Simulation summary

r2SCAN run on a-InGaZnO4 (low density, 5.53 g/cc), O atom (bonded to 1 In, 1 Ga and 2 Zn at 1.84 to 2.47 Å), quenched sample no. 2, free of defects (remark: such values missed their lab check; a learned potential made the glass) finished: C_Q(¹⁷O) = 3.58 MHz, EFG asymmetry parameter η = 0.70
transition-state theory on RPBE run on a single Ru adatom on two layers of pseudomorphic Ru on Cu(111) (remark: not checked against measurements; the adatom is partly embedded, or the surface buckles under it; probably depends on the cell's size; functionals disagree on its spin; the added element's arrangement is assumed; the prefactor is assumed, and may be tenfold off) finished: hopping rate per path in the easiest direction at 25 °C = 1.1e-10 s⁻¹, hopping rate per path in the easiest direction at 100 °C = 5.3e-06 s⁻¹, hopping rate per path in the easiest direction at 250 °C = 1.2 s⁻¹, hopping rate per path in the easiest direction at 400 °C = 1200 s⁻¹
HSE06 ΔSCF on r2SCAN+rVV10 geometries run on Si(100)-(2×1), with one Cl on each dimer atom, O atom (in C4H10AlO; bonded to C and Al) of reacted AlMe2(OiPr) (split into C4H10AlClO (with Cl from the slab, with no bond to the surface) and CH3 (on Si)), coverage 0.85 per nm² (remark: not checked against measurements; other products may be lower) finished: BE(O 1s) − BE(O 1s of O bonded to C and Al in AlMe2(OiPr) gas) = -0.53 eV
r2SCAN on r2SCAN+rVV10 geometries run on polar o-phase (Pca21) HfO2 (101) film with 8 layers of metal ions and vacuum on both sides, polar axis [001], 1 added O (peroxo) per side per 36 Å² cell (remark: not checked against measurements; it may have no barrier to the lower form; only metastable) finished: vacuum level (VL) offset of the +P face with respect to the −P face = -2.16 eV
ωB97M-V//r2SCAN+rVV10 with a CCSD(T) cluster correction run on α-cristobalite SiO2(101) with 4.9 single silanols per nm², reaction O-Si(OEt)3* → O-Si(OH)(OEt)2* + CH2=CH2 (alkene elimination; following O-H* + Si(OEt)4 → O-Si(OEt)3* + EtOH; the grafted Si is bonded to one O of the surface), 1.63 nm² cell (remark: not checked against measurements) finished: ΔE‡ = 2.47 eV, E_b,rev referenced to the adsorbed products = 1.87 eV
rev-vdW-DF2 run on brookite (TiO2) finished: closest O–O separation = 2.509 Å, shortest O-Ti interatomic distance = 1.860 Å, closest Ti–Ti separation = 2.956 Å
PBEsol (partly with r2SCAN force constants) + T-matrix and Boltzmann transport run on α-Al2O3 (space group R-3c), substitutional In impurity at the Al site (In_Al), defect conc. 1E20/cm³, charge 0 (remark: the same calculation in r2SCAN missed its lab check) finished: lattice thermal conductivity perpendicular to the c axis at room temperature = 27.2 W/m·K, phonon thermal conductivity parallel to the c-axis at room temperature = 27.1 W/m·K
detailed balance with unit sticking on r2SCAN+rVV10//rev-vdW-DF2 run on CO on Si-terminated NbSi2(10-12) (remark: the same calculation in rev-vdW-DF2 missed its lab check on binding energies) finished: common logarithm of the desorption rate coefficient k_des in s⁻¹ at 200 °C = 0.8, common logarithm of the desorption rate coefficient k_des in s⁻¹ at 300 °C = 3.3, common logarithm of the desorption rate coefficient k_des in s⁻¹ at 400 °C = 5.1
transition-state theory on optB88-vdW//r2SCAN+rVV10 (no better than guessing on published processes) run on bare Cu(111) versus α-cristobalite SiO2(101) with 4.9 single silanols per nm², initial uptake of HfCl4 with no inhibitor, precursor supplied at 10 Pa (remark: r2SCAN+rVV10 missed its lab check on sticking probabilities; first steps on ideal surfaces, not a film's selectivity; the limits are for a further step that takes 1 s or no time; this approach missed its lab check on selectivity; uptake on hydroxylated cristobalite may be too high) finished: lower limit of log10 of the uptake rate on Cu(111) over that on hydroxylated cristobalite (150 °C) = -8.1, lower limit of log10 of the uptake rate on Cu(111) over that on hydroxylated cristobalite (250 °C) = -9.6, lower limit of log10 of the uptake rate on Cu(111) over that on hydroxylated cristobalite (350 °C) = -10.6, upper limit of log10 of the uptake rate on Cu(111) over that on hydroxylated cristobalite (150 °C) = 0.0, upper limit of log10 of the uptake rate on Cu(111) over that on hydroxylated cristobalite (250 °C) = 0.0, upper limit of log10 of the uptake rate on Cu(111) over that on hydroxylated cristobalite (350 °C) = 0.0
RPBE ΔSCF on r2SCAN+rVV10 geometries run on gaseous triethylborane (BEt3), C atom (bonded to 2 H, C and B; one of 3 alike), single molecule in vacuum finished: C 1s binding energy (referenced to the vacuum level, calibrated to one measured line) = 289.74 eV, XPS chemical shift of C 1s vs. C bonded to 4 H in CH4(g) = -1.10 eV
PBE0-D3(BJ) run on gas-phase reaction cyclo[C(CH2CH3)CH2CH2CH2CH] → cyclo[C(CH2)CH2CH2CH2CH] + CH3 finished: 298 K enthalpy of reaction = 302.1 kJ mol⁻¹, Δ_rS(298 K, 1 bar) = 166 J/(mol K)
r2SCAN run on amorphous 3:1:2 indium-gallium-zinc oxide, O atom (bonded to 1 In, 1 Ga and 1 Zn at 1.84 to 2.13 Å), quenched sample no. 2, free of defects (remark: such values missed their lab check; a learned potential made the glass; the sign means little, as η is near 1) finished: C_Q(¹⁷O) = 5.10 MHz, EFG asymmetry parameter η = 0.98
harmonic transition-state theory on optB88-vdW//rev-vdW-DF2 run on Ti(HBr)(NH)* → Ti(NH)* + HBr* on N/Ti-terminated TiN(100) (remark: the same calculation in rev-vdW-DF2 missed its lab check on barriers; freeing the products takes more than this barrier; a reactant or product has no intact minimum) finished: decadic logarithm of the forward rate coefficient in s⁻¹ at 200 °C = 8.8, decadic logarithm of the forward rate coefficient in s⁻¹ at 300 °C = 9.6, decadic logarithm of the forward rate coefficient in s⁻¹ at 400 °C = 10.2
RPBE//rev-vdW-DF2 run on elementary step *H2O + *O → 2 *OH over Ru(10-15) (remark: the barrier may be too low, as DFT didn't follow the whole path) finished: activation barrier with respect to the separately adsorbed reactants = 0.71 eV
r2SCAN+rVV10 run on Hf(OiPr)4 adsorbed on bare Co(0001), intact molecule, surface coverage 0.68 nm^-2 (remark: this method missed its lab check; counts from the monomer, though the vapour can be largely dimers) finished: binding energy to the surface (negative if bound) = -2.59 eV
transition-state theory on optB88-vdW//r2SCAN+rVV10 run on clean (110) surface of molybdenum, reaction BuCN → C5H8N* + H* (by C-H scission; BuCN = pentanenitrile), 1.12 nm² surface unit cell, gas-phase pressure of 10 Pa (remark: r2SCAN+rVV10 missed its lab check on sticking probabilities) finished: Arrhenius activation energy at 250 °C, relative to the adsorbed state = 0.71 eV, lg(k/s⁻¹) for the reaction starting from the adsorbed state, 250 °C = 5.4, common logarithm of the rate coefficient for the reverse process (per second) at 250 °C = 5.9, log10 of the reaction probability at 250 °C = 0.0
PBEsol on HSE06 geometries run on beta-Si3N4 (space group P63/m), interstitial Ta, charge +3, spin 1, about S6 symmetry finished: total spin population on the N atoms = 0.34 electrons, total spin population on the Si atoms = 0.18 electrons, total spin population on the Ta atoms = 1.48 electrons
PBEsol run on non-polar orthorhombic (Pbcn) HfO2 with Ce on 12.5% of the cation sites, with the dopants filling adjacent cation planes in turn, normal to the polar phase's c axis, unstrained Hf28Ce4O64 supercell (remark: not checked against measurements) finished: energy difference from the polar Pca2_1 phase, E − E(Pca2_1) = 61.0 meV per formula unit
RPBE//rev-vdW-DF2 run on elementary step Al(CH3)F* → AlF* + CH3* on Al-terminated γ-phase TiAl(110) (remark: this method puts whole depositions too far uphill) finished: energy of reaction with all species adsorbed separately = 0.51 eV
optB88-vdW//rev-vdW-DF2 run on reaction Co(EtCp)2(g) + 2 SiH3CH3(g) → CoSi2(s) + 2 cyclo[C(CHCH3)CHCHCHCH](g) + C2H4(g) + 5 H2(g) (remark: this method missed its lab check, putting depositions too far uphill) finished: reaction energy without zero-point or thermal corrections = 2.30 eV, Δ_rG at 200 °C, p_i = 1 bar for every gas = -1.23 eV, Δ_rG at 300 °C, p_i = 1 bar for every gas = -1.84 eV, Δ_rG at 400 °C, p_i = 1 bar for every gas = -2.47 eV
r2SCAN run on titanium-doped ZrO2 in the polar Pca2_1 phase, Ti on 6.25% of cation sites, film constrained in plane to the (111) net of the polar phase, biaxially strained by +2%, own lowest-energy orientation, alloy modeled by one Zr30Ti2O64 SQS (remark: not checked against measurements) finished: energy relative to the polar o-phase (Pca2_1) film = 0.0 meV per formula unit
r2SCAN run on NiAl (space group Pm-3m), N trapped at a vacancy of Ni, N next to 1 Ni and 4 Al finished: lowest of the three local vibrational mode energies of N (host atoms fixed) = 58 meV, N vibrational energy ħω (middle of three modes, frozen host lattice) = 68 meV, highest vibrational mode energy ħω of N (host atoms fixed) = 68 meV
PBE0-D3(BJ) on r2SCAN+rVV10 geometries run on amorphous SiO2 network averaging 1/6 OH group per Si atom (model stoichiometry Si36O75H6), reaction Si-O + HF → Si-F + H-O of one molecule with one Si-O bond, for one representative 1.62 Å Si–O bond, attacked Si coordinated by 4 O, leaving O by 2 Si, Si–O–Si angle 142° (remark: not checked against measurements; the glass is a bond-switching model) finished: reactant complex energy with respect to the isolated molecule and the empty glass = -0.50 eV
ωB97M-V//ωB97X-D3(BJ) run on gaseous HfBr4, name: hafnium tetrabromide finished: ΔE for cation relaxation from the neutral equilibrium structure = -0.52 eV, energy change of the anion on relaxation from the neutral geometry = -0.47 eV
CCSD(T)//ωB97X-D3(BJ) run on reaction WH2Cl3(g) + e⁻ → WHCl3(g) + H⁻(g) (remark: not checked against measurements; a structure keeps a stray imaginary mode) finished: 0 K thermochemical limit for the reaction = 1.48 eV
CCSD(T)//ωB97X-D3(BJ) run on the gas-phase dissociation IrO2Br → IrOBr + O (remark: not checked against measurements; some of this molecule's thresholds have a large triples correction; spin-contaminated) finished: BDE at 0 K = 5.02 eV
LAK on r2SCAN geometries run on amorphous In-Zn oxide (In:Zn = 1:3), interstitial H (charge 0; as H on metal; nearest metals Zn at 1.6 Å, Zn at 1.7 Å, Zn at 2.8 Å, In at 2.9 Å and Zn at 3.4 Å) (remark: not checked against measurements; a learned potential made the glass; the structure isn't a minimum in HSE06; this form is never the stable one in HSE06) finished: standard deviation σ of the entire In, Ga and H hyperfine pattern in ESR = 9.6 mT, residual In, Ga and H hyperfine-induced ESR width without the dominant nucleus (SD of the full spectrum about its centre) = 7.4 mT, fractional spin participation ratio in a supercell of approximately 150 atoms = 0.086
r2SCAN+rVV10//rev-vdW-DF2 run on the reaction Mo((CH3)3CN)2* → Mo((CH3)3CN)* + (CH3)3CN* on Si-terminated Mo3Si(110) (remark: the same calculation in rev-vdW-DF2 missed its lab check) finished: activation energy (E_a) relative to the adsorbed reactant state = 1.25 eV
LDA run on (Ta + N)-doped rutile TiO2 (8-f.u. cell, 1 Ti replaced with Ta, 1 O replaced with N), lowest in energy of the arrangements tried, relaxed to σ_ij = 0, Cm space group, indexed on the ideal rutile cell with a ≤ b (remark: not checked against measurements) finished: cell length a = 4.582 Å, lattice constant b = 4.582 Å, cell parameter along the c axis = 2.947 Å, cell volume per formula unit = 30.94 Å3, maximum angular distortion of the unit cell from 90° = 0.3 degrees
r2SCAN run on Ir (space group Fm-3m), Cd on Ir's site at the intrinsic stacking fault on (111) (remark: this method missed its lab check) finished: Δγ per 1% of sites (dilute random solution estimate) = -19.1 mJ/m²
r2SCAN-D4//ωB97X-D3(BJ) run on the gas-phase dissociative ionization e⁻ + MoMeCl2 → MoMeCl + Cl⁺ + 2 e⁻ (remark: not checked against measurements) finished: 0 K thermochemical limit for the reaction = 17.15 eV
LDA run on monoclinic HfO2 of space group P21/c doped with Al at a 12.5% cation-site fraction and F at a 6.25% anion-site fraction, 0 GPa, Hf28Al4O60F4 quasirandom supercell, single configuration finished: ε_r^S (static, mean) = 16.8, smallest eigenvalue of the static ε_r tensor at zero strain change = 14.2, median principal value of the static relative permittivity tensor, constant strain = 17.4, largest eigenvalue of the static dielectric tensor at fixed strain = 18.8